Calculated properties

Formula, Symmetry, System, Method, Remark, Result
O₉ScTa₃, P2₁/m, -, r2SCAN+rVV10, -, calculated density 8.06 g/cm3; formation energy with respect to competing phases 41 meV atom⁻¹; cohesive energy E_c 7.50 eV atom⁻¹
CrPt₂, I4/mmm, (001) surface plane, RPBE, -, workfunction 4.83 eV
BrF₂IPb₂, P4/nmm, (001) surface plane, band alignment in G0W0 (on r2SCAN's bands), -, G₀W₀ ionisation potential (IP) 7.79 eV; G0W0 electron affinity of the most stable surface 4.19 eV
Bi₁₂GeO₂₀, I23, -, "an optimally tuned hybrid (PBE-based, with a spin-orbit correction)", -, calculated E_g^dir − E_g (optimally tuned hybrid) 0.26 eV
PtSc, Pnma, -, r²SCAN, -, E_form of the lowest-energy stoichiometric antisite pair 2.61 eV
Sc3Ir2In3, P-62m, -, r²SCAN, -, calculated density 9.09 g/cm3; formation energy with respect to competing phases 12 meV atom⁻¹; cohesive energy E_c 4.95 eV atom⁻¹; Fermi-level density of states 0.59 per eV per atom
Ba₂CuO₄, I4/mmm, -, "a learned potential, on slabs that it relaxed and DFT didn't", -, "area-weighted surface energy of the Wulff shape (MLIP-relaxed slabs, no DFT relaxation) 0.708 J/m^2; fractional contribution of the dominant facet family to the Wulff surface area, using MLFF-relaxed rather than DFT-relaxed slabs 36 %; flatness of the Wulff construction from slabs optimized with a machine-learned interatomic potential and not with DFT 1.47; equilibrium crystal shape (ECS) elongation from MLFF-relaxed slabs without DFT relaxation 1; Wulff shape sphericity (MLIP-relaxed slabs, no DFT relaxation) 0.90"
Cd₄SeTe₃, Pmm2, point defect I_Te, a hydrogen-like model (on r2SCAN's band mass), a hydrogen-like estimate, deepest defect level from the nearest band edge (HSE06) 0.01 eV; HSE06 donor transition level of the dopant below the conduction-band minimum 0.01 eV
AsS₂, C2/m, -, HSE06, -, calculated lowest direct bandgap 1.97 eV; calculated E_g (with SOC) 1.64 eV
Mg₅Pd₂, P6₃/mmc, (101̄1) surface plane, r²SCAN, -, surface formation energy 1.01 J/m^2
SSe₄Zn₅, I4̄, -, r²SCAN, -, formation energy per atom -0.87 eV atom⁻¹
Hf₆NZn₆, Fd3̄m, -, r2SCAN+rVV10, -, modulus of rigidity (G) 71 GPa; tensile modulus 180 GPa
KNaO₃Ti, Cmcm, -, "derived from HSE06, and from the study of self-trapping (r2SCAN, with the carrier's self-interaction removed), with any spin-orbit correction", -, calculated band gap (including any spin-orbit correction) minus the self-trapped electron level depth 3.67 eV
CdHg₂STe₂, Imm2, -, HSE06, -, calculated lowest direct bandgap 0.42 eV; calculated E_g (with SOC) 0.26 eV
CdO₃Zn₂, Cc, -, HSE06, -, calculated bandgap energy 1.72 eV
InSe₄Ta₂, Imm2, -, r2SCAN+rVV10, -, formation energy per atom -0.83 eV atom⁻¹